First-principles data

transition-state theory on HSE06-D3(BJ)//r²SCAN+rVV10 with a ωB97M-V cluster correction run on Ge(100)-(2×1), with one H on each dimer atom, etch step (*Ge)2(*GeH)GeCl + HF(g) → (*Ge)2GeClF + *GeH2 (HF breaking the Ge-Ge dimer bond), 1.28 nm² cell (remark: r2SCAN+rVV10 missed its lab check on barriers) finished: log10 of the reaction rate per free site in s⁻¹ from the gas phase at 1 Torr and 25 °C = -18.5, log10 of the reaction rate per free site in s⁻¹ from the gas phase at 1 Torr and 250 °C = -9.1, log10 of the reaction rate per free site in s⁻¹ from the gas phase at 1 Torr and 600 °C = -4.1, log10 of the rate constant in s⁻¹ for passage from the adsorbed state through the TS at 25 °C = -13.9, log10 of the rate constant in s⁻¹ for passage from the adsorbed state through the TS at 250 °C = -2.6, log10 of the rate constant in s⁻¹ for passage from the adsorbed state through the TS at 600 °C = 3.4
transition-state theory on rev-vdW-DF2//r²SCAN+rVV10 run on α-cristobalite SiO2(101) with single silanols (one OH per surface Si) at 4.9 per nm², reaction O-Mo(NtBu)2(NMe2)* + H2O → O-Mo(NtBu)(NHtBu)(NMe2)(OH)* (addition across a double bond; following O-H* + Mo(NtBu)2(NMe2)2 → O-Mo(NtBu)2(NMe2)* + HNMe2; the grafted Mo is bonded to one O of the surface), surface supercell of 1.63 nm² (remark: not checked against measurements) finished: log10 of the reaction rate per free site in s⁻¹ from the gas at 1 Torr and 100 °C = 4.0, log10 of the reaction rate per free site in s⁻¹ from the gas at 1 Torr and 200 °C = 3.5, log10 of the reaction rate per free site in s⁻¹ from the gas at 1 Torr and 300 °C = 3.2, log10 of the reaction rate per free site in s⁻¹ from the gas at 1 Torr and 400 °C = 3.0, common logarithm of the rate constant in s⁻¹ for the adsorbed reactant to cross the barrier at 100 °C = 6.6, common logarithm of the rate constant in s⁻¹ for the adsorbed reactant to cross the barrier at 200 °C = 7.9